Compound  Space group  Case  Functional  Drude plasma energy ħω_p [eV]
NbO2 (niobium dioxide)  No. 141  -  r²SCAN, from the optical spectrum  5.04
Te3 Tl1  No. 63  -  r²SCAN+rVV10, from the optical spectrum  7.32
Al2 C4 Zr3  No. 166  -  r²SCAN+rVV10, from the optical spectrum  3.81
Ga2 Li1 Mg2  No. 83  -  r²SCAN, from the optical spectrum  6.38
Li4 Si3 Zn5  No. 187  -  r²SCAN+rVV10, from the optical spectrum  5.66
C2 Lu4 Pb1 Sb1  No. 187  wavelength: 633, thickness: 10  r²SCAN+rVV10, from the optical spectrum  4.57
Al1 Ba1 In3  No. 107  wavelength: 250, thickness: 10  PBEsol, from the optical spectrum  3.92
Bi1 Nb1 S2  No. 194  wavelength: 633, thickness: 10  PBEsol, from the optical spectrum  5.03